Calculated properties

Al7BN8 (space group Cm), Re on B's site, an ordered alloy by DD-RSH-CAM => distance between Re and its nearest neighbor N in the +4 charge state 1.80 angstrom, distance of the Re atom from the lattice site, charge +4 0.10 angstrom, distance between Re and its nearest neighbor N in the +3 charge state 1.84 angstrom, distance of the Re atom from the lattice site, charge +3 0.15 angstrom, distance between Re and its nearest neighbor N in the +2 charge state 1.91 angstrom, distance of the Re atom from the lattice site, charge +2 0.23 angstrom